At the mBEEF level, hexagonal C3 Hf4 Sb1 in P63/mmc (remark: doubtful) shows a mean density of states in a window of roughly ±0.4 eV centred on EF of 0.325 states/eV per atom.
According to rev-vdW-DF2, N substituting for C (next to 1 Si and 3 Ti) in WTiSi3C5 in P3m1 (1 in 20) (remark: doubtful: the cells may differ in a second way, such as a distortion that only some of them made, so their differences needn't come from the stated change) has a mean density of states in a window of roughly ±0.4 eV centred on EF of 0.297 states/eV per atom.